Calculations on TbFeGe (space group P4/nmm) with r2SCAN yield a bulk modulus of 95 GPa.